DFT results

Task: estimate the DFT-LDA result for CoAl2 (space group Fm-3m).
Answer: bulk modulus K 131 GPa

Task: estimate the vdW-DF-cx result for NbO2 (space group R3m).
Answer: electronic DOS in a window of about ±0.2 eV centered on the Fermi energy 0.814 states/eV per atom and average Fermi velocity 2.153 10⁵ m/s

Q: What does revTPSS give for ordered Hf0.25Zr0.25Ti0.5S2 (space group P3m1)?
A: The hole effective mass mh* harmonically averaged over directions is 0.715 m_0.

Q: What does r2SCAN meta-GGA give for Pd7Ni (space group Fm-3m) (remark: without LO-TO splitting)?
A: The maximum zone-center phonon frequency (no LO-TO splitting) is 244 cm^-1.

Q: What does HSE06 hybrid DFT give for Zr3Si (space group Pm-3n)?
A: The electronic DOS in a window of about ±0.4 eV centered on the Fermi energy is 0.988 states/eV per atom.

Task: estimate the DFT-LDA result for ZnSiN2 (space group I-42d) (+2% biaxial strain in the (110) plane).
Answer: energy difference ΔE with respect to the unstrained lattice 11.30 meV/atom and mean in-plane stress σ∥ (positive = tensile) 8.857 GPa

Task: estimate the DFT (PBEsol) result for In4GaP2Sb3 (space group R3m) (remark: without LO-TO splitting).
Answer: maximum zone-center phonon frequency (no LO-TO splitting) 306 cm^-1

Q: What does r2SCAN meta-GGA give for L10 TaIr (remark: without LO-TO splitting)?
A: The maximum zone-center phonon frequency (no LO-TO splitting) is 177 cm^-1.

Task: estimate the DFT (PBEsol) result for Cs2WO4 (space group I-42m).
Answer: volume per atom 32.1 A^3/atom

Q: What does HSE06 hybrid DFT give for KInS2 (space group I-4m2)?
A: The computed minimum direct band gap is 2.809 eV.

Q: What does DFT (PBEsol) give for CsKPdH2 (space group I4mm) (on the lattice of RbKPdH2)?
A: The computed band gap is 1.16 eV.

Task: estimate the SCAN result for Hf2Ir6C (space group Fm-3m) (remark: doubtful: it includes the strain energy of another functional's geometry).
Answer: formation energy from the elements -0.70 eV/atom

Q: What does r2SCAN meta-GGA give for NbAl3 (space group Pm-3m)?
A: The ρ is 4.600 g/cm³, the average nearest-neighbour interatomic distance is 2.810 angstrom, the unit cell dimension a is 3.974 angstrom and the average distance from the Nb site to its 12 nearest neighbors is 2.810 angstrom.
When NbAl3 (I4/mmm) is measured, the density is 4.54 g/cm³.

Task: estimate the DFT (PBEsol) result for AlGa2PAs2 (space group I-4m2).
Answer: computed band gap 1.27 eV

Q: What does HSE06 hybrid DFT give for CaLaCd2 (space group Fm-3m)?
A: The electronic DOS in a window of about ±0.2 eV centered on the Fermi energy is 0.549 states/eV per atom and the average Fermi velocity is 5.956 10⁵ m/s.

Task: estimate the r2SCAN meta-GGA result for ordered Sc0.5In0.25Al0.25N (space group Pm) (+2% uniaxial strain along [010]).
Answer: maximum first-shell bond length around nitrogen 2.210 angstrom and mean transverse strain ε_trans -0.878 %

Task: estimate the HISS result for MgAu2Sn (space group P4/mmm).
Answer: lowest zone-centre optic mode frequency (negative when imaginary) 21.62 cm^-1

Q: What does HSE12s give for InGaNBi (space group P3m1) (remark: without LO-TO splitting)?
A: The maximum zone-center phonon frequency (no LO-TO splitting) is 600 cm^-1.

Task: estimate the r2SCAN+D4 result for ordered Cd0.5Zn0.5S0.75Te0.25 (space group R3m) (-1% biaxial strain in the (0001) plane) (remark: doubtful: the gap is so narrow that the bands may be crossed or inverted).
Answer: computed band gap 0.02 eV

Task: estimate the N12 result for chalcopyrite CdSnAs2.
Answer: computed band gap 0.00 eV
Experimentally, it has a band gap of 0.26 eV (chalcopyrite, 298 K).

Q: What does r2SCAN meta-GGA give for InGa6P7 (space group R3m) (+2% biaxial strain in the (0001) plane) (remark: without LO-TO splitting)?
A: The maximum zone-center phonon frequency (no LO-TO splitting) is 385 cm^-1.

Q: What does SCAN+rVV10 give for ordered In0.25Al0.75As0.25P0.25Sb0.5 (space group Cm)?
A: The electron effective mass is 0.25 m_0.

Q: What does DFT (PBEsol) give for SrMgZnAl2 (space group I-4m2) (on the lattice of SrMgZnGa2)?
A: The ρph(300 K) in the ab plane is 14.53 micro-ohm cm, the c-axis resistivity due to electron-phonon scattering at room temperature is 10.57 micro-ohm cm, the electron-phonon coupling constant λ is 0.326 and the electron mean free path at room temperature is 10.91 nm.

Task: estimate the MS-B86bl result for Ti2TaCd (space group Fm-3m).
Answer: electronic DOS in a window of about ±0.2 eV centered on the Fermi energy 1.177 states/eV per atom and average Fermi velocity 2.702 10⁵ m/s

Task: estimate the r2SCAN meta-GGA result for NiIr7 (space group Fm-3m).
Answer: total magnetic moment per atom 0.35 Bohr magnetons per atom

Q: What does rVV10 give for ZrTiTe4 (space group C2/m) (+2.4% uniaxial strain along [100], other dimensions held) (remark: without LO-TO splitting)?
A: The maximum zone-center phonon frequency (no LO-TO splitting) is 223 cm^-1.

Task: estimate the Stillinger-Weber (force field) result for ordered Zn0.5Cd0.25Hg0.25S0.75Se0.25 (space group Pm) (+1.2% biaxial strain in the (001) plane).
Answer: lowest zone-centre optic mode frequency (negative when imaginary) 65.71 cm^-1

Task: estimate the DFT (PBEsol) result for TaMoAsP (space group Imm2) (on the lattice of TaNbAsP).
Answer: electrical resistivity at 300 K 22.8 micro-ohm cm

Task: estimate the DFT-LDA result for Ga3B2P5 (space group Imm2).
Answer: formation energy from the elements -0.28 eV/atom

Task: estimate the DFT (PBEsol) result for antiperovskite Sc3InN (space group Pm-3m).
Answer: electronic DOS in a window of about ±0.2 eV centered on the Fermi energy 0.461 states/eV per atom, Drude plasma energy ħω_p averaged over directions 2.963 eV and orientationally averaged ρλ figure of merit 19.88 10⁻¹⁶ Ω m²

Task: estimate the r2SCAN+rVV10 result for GaSnSbTe4 (space group R3m).
Answer: ρ 6.430 g/cm³, average nearest-neighbour interatomic distance 2.960 angstrom, unit cell dimension a 4.227 angstrom, cell parameter along the c axis 41.09 angstrom and average distance from the Ga site to its 6 nearest neighbors 2.927 angstrom

Q: What does DFT-LDA give for Mg3Pt2CuGa3 (space group P-62m) (remark: doubtful)?
A: The electronic DOS in a window of about ±0.2 eV centered on the Fermi energy is 0.382 states/eV per atom.